DFT results

LAK on r2SCAN geometries run on indium zinc oxide (amorphous, 1 In per 3 Zn), hydroxyl's H at interstitial H (charge +1) (remark: such values missed their lab check, which had only other elements; a learned potential made the glass; some sites include a lasting rearrangement of the glass) finished: size of the quadrupole coupling C_Q of ²H (mean over 31 sites) = 0.215 MHz, size of the quadrupole coupling C_Q of ²H (lowest of 31 sites) = 0.071 MHz, size of the quadrupole coupling C_Q of ²H (highest of 31 sites) = 0.297 MHz, scatter (1σ) of the size of the quadrupole coupling C_Q of ²H (over 31 sites) = 0.058 MHz, size of the quadrupole coupling C_Q of ²H (mean over the 6 sites where its O is bonded to 2 In and 1 Zn) = 0.189 MHz, size of the quadrupole coupling C_Q of ²H (mean over the 4 sites where its O is bonded to 1 In and 1 Zn) = 0.193 MHz
ωB97X-D3(BJ) run on transition state of the gas-phase protolysis MoH2Cp2 + (CH3)2NNH2 → MoH(CH3N(CH3)NH)Cp2 + H2, on the singlet potential energy surface finished: Mo-H distance (breaking bond) = 2.42 Å, Mo-H Mayer bond order (breaking bond) = 0.71, H-N distance (breaking bond) = 1.08 Å, H-N Mayer bond order (breaking bond) = 0.73, Mo-N distance (forming bond) = 2.22 Å, Mo-N Mayer bond order (forming bond) = 0.44
r2SCAN + one-dimensional multiphonon theory with HSE06 coupling run on cubic O3Y2 (Ia-3, No. 206), substitutional N on the O site, total magnetic moment 1 μB for q = 0 and 0 μB for q = -1 (remark: such values missed their lab check badly, and real capture can be far faster) finished: direct multiphonon capture cross-section at 300 K (electron capture at charge 0) = 2e-24 cm²
DFT (r2SCAN) run on InP (F-43m), Sn on In's site at the In core of the 90° Shockley partial, Burgers vector 1/6⟨112⟩, line along ⟨110⟩, glide plane (111), core structure: glide set, with the double-period reconstruction, one defect per 16.7 Å of line finished: distance from Sn to its nearest atom (at the core, charge +1) = 2.56 Å, Löwdin charge of Sn (at the core, charge +1) = 0.39 e, distance of its best site from the core's centre (charge +1) = 3.5 Å, excess Voronoi volume of its best site in the clean core (charge +1) = 7.6 %
r2SCAN on PBEsol geometries run on Ta (Im-3m), randomly placed W atoms on Ta sites, 6.0 per 100 lattice sites finished: rough share of the projected density of states at the Fermi level (on Ta) = 96 %, rough share of the projected density of states at the Fermi level (on W) = 4 %
DFT (r2SCAN) run on ZrO2 (polar orthorhombic Pca2₁) doped with Sr on 6.25% of the cation sublattice and charge-balanced by vacancies on 3.12% of O sites, (001) layer, +2% biaxial strain, one quasi-random Zr30Sr2O62 structure, lowest polarization-inversion path found with no constraint on the path, 32 formula units (remark: not checked against measurements) finished: switching barrier = 35.7 meV per formula unit
RPBE run on Ta at the Σ9 symmetric tilt grain boundary with [1-10] tilt axis and (221) habit plane in fcc Rh, one segregated atom for every 0.87 nm² of boundary (remark: only its sign in r2SCAN was checked against measurements) finished: Rice-Wang change in the work of separation per solute atom (negative if embrittling) (solute at its most stable site on either fracture surface) = -0.23 eV
HSE06 on r2SCAN geometries run on amorphous InGaZnO_x (In/Ga/Zn molar ratio 1/3/6), Zn atom (bonded to 4 O; 3.61 Å from the defect) at interstitial H (charge -1; as a hydroxyl; nearest metals Zn at 2.5 Å, Ga at 2.5 Å, Zn at 2.5 Å, Ga at 2.7 Å and Zn at 3.0 Å) (remark: such values missed their lab check; a learned potential made the glass; metals trap two of the electrons, and in HSE06 such forms are almost never as stable as charge +1; includes a lasting rearrangement of the glass) finished: quadrupole coupling C_Q of ⁶⁷Zn = -21.4 MHz
r2SCAN with semicore states run on amorphous InGaZnO_x (In/Ga/Zn molar ratio 1/2/1), O atom (bonded to 2 In and 1 Ga at 1.81 to 2.12 Å), defect-free, melt-quenched sample 5 (remark: such values missed their lab check; a learned potential made the glass) finished: quadrupole coupling C_Q of ¹⁷O = 4.40 MHz
HISS run on a Si vacancy near the interface of SiO2 on relaxed Si0.25Ge0.75(001), 8.0 Å into the Si0.25Ge0.75 from interface 1, at a site bonded to 3 Ge + 1 Si (remark: one site in one model; includes a wider rearrangement of the stack; the carrier is trapped on other atoms nearby; not converged with the cell's size; the same calculation in HSE06 missed its lab check) finished: transition level above valence band of Si0.25Ge0.75 (+1/0) = 0.11 eV
r2SCAN on r2SCAN+rVV10 geometries run on bare C54-TiSi2(001), O atom (bonded to C, and to Ti of the surface; one of 4 alike) of intact adsorbed dicobalt hexacarbonyl tert-butylacetylene, coverage 0.64 per nm² (remark: the thin slab distorts; the surface is metastable, as it has a lower form; partly dissociated, with a bond stretched by over 18%) finished: Bader charge of O (ground state) = -1.13 e, Bader charge of O (with the core hole, counting its charge) = -0.74 e, adsorbate's gain of Bader electrons with the core hole (which overstates the charge transfer) = 0.87, range of the initial-state O 1s shifts over the like atoms (highest less lowest) = 0.22 eV
rev-vdW-DF2 run on reaction CHC* → CH* + C* on Ru/Si-terminated CsCl-type RuSi(110) precovered with 14.4 Si per nm², slab area 0.97 × 10⁻¹⁴ cm² per cell (remark: this method missed its lab check on clean surfaces' barriers; an adsorbed state may be short-lived; the surface itself rearranges) finished: activation barrier from the adsorbed reactant = 1.88 eV